OsSbS in P21/c, (100) surface, ending in S over Os
functional: r2SCAN
outer atoms move out from slab middle (S): -0.14 Å

Ba6Ga5N in R-3c, (10-14) surface, ending in Ba over Ba and 2 Ga
functional: r2SCAN
outer atoms move out from slab middle (Ba): -0.10 Å

AuLa2P2O in C2/m, (010) slab, AuLa2P2O-terminated, with AuLa2P2O beneath
functional: r2SCAN
outer atoms move out from slab middle (Au): -0.31 Å
outer atoms move out from slab middle (P): 0.17 Å
outer atoms move out from slab middle (O): -0.10 Å

Ga3Co4Ta in I4/mmm, (001) slab, terminated by a half-occupied layer of Ga, with 2 Co beneath
functional: r2SCAN
outer atoms move out from slab middle (Ga): -0.21 Å

Ir3MnLa2 in R-3m, (10-11) slab, terminated by a half-occupied layer of Ir, with La beneath
functional: r2SCAN
outer atoms move out from slab middle (Ir): -0.22 Å

CaMgNi4 in F-43m, (110) surface, ending in half a plane of Ni over CaMgNi2
functional: r2SCAN
outer atoms move out from slab middle (Ni): -0.22 Å

Eu2CdAs2 in Cmc21, (010) surface, ending in Eu over As
functional: r2SCAN+rVV10
outer atoms move out from slab middle (Eu): -0.23 Å

löllingite (iron diarsenide), (101) slab, As-terminated, with Fe beneath
functional: r2SCAN
outer atoms move out from slab middle (As): -0.08 Å

C7H6NNaO3S2 in P212121, (012) surface, ending in H over H, H and NaHOS
functional: r2SCAN+rVV10
outer atoms move out from slab middle (H): -0.26 Å

SnMnSb in Fmmm, (001) slab, terminated by a half-occupied layer of Sn, with Sb beneath
functional: r2SCAN
outer atoms move out from slab middle (Sn): 0.11 Å

YAuAl in Pnma, (100) surface, ending in Y over Al
functional: r2SCAN
outer atoms move out from slab middle (Y): -0.29 Å

Pd5Co in Cmmm, (131) slab, Pd5Co-terminated, with Pd5Co beneath
functional: r2SCAN
outer atoms move out from slab middle (Pd): 0.00 Å
outer atoms move out from slab middle (Co): -0.13 Å

ordered In0.75Ga0.25Sb in P-43m, (100) slab, terminated by a half-occupied layer of In, with 2 Sb beneath
functional: r2SCAN+rVV10
outer atoms move out from slab middle (In): -1.37 Å

CaMn4Si5O15 in P-1, (100) surface, ending in MnO over O
functional: r2SCAN+U
outer atoms move out from slab middle (Mn): -0.38 Å
outer atoms move out from slab middle (O): -0.03 Å

PtU2C2 in I4/mmm, (001) slab, terminated by a half-occupied layer of Pt, with U beneath
functional: r2SCAN
outer atoms move out from slab middle (Pt): -0.18 Å

PtRh2Zr in P4/mmm, (100) slab, terminated by a half-occupied layer of RhPt, with ZrRh beneath
functional: r2SCAN
outer atoms move out from slab middle (Rh): -0.26 Å
outer atoms move out from slab middle (Pt): -0.21 Å